First-principles data

| crystal | system | functional | remark | log₁₀ of the reaction probability per gas-surface collision at 300 °C, without blocking by the layer |
|---|---|---|---|---|
| reaction Ru(CH2CHCH2)2(cod)* → Ru(CH2CHCH2)(CH2CHCH)(cod)* + H* on Ru(0001) precovered with 1.9 CH2CHCH2 per nm² | 1.59 nm² cell, cod: 1,5-cyclooctadiene | harmonic transition-state theory on r²SCAN+rVV10//rev-vdW-DF2 | the same calculation in rev-vdW-DF2 missed its lab check on clean surfaces' barriers; any barrier to entering the layer is left out; may be too fast, as any rise to the separated fragments isn't counted | 0.0 |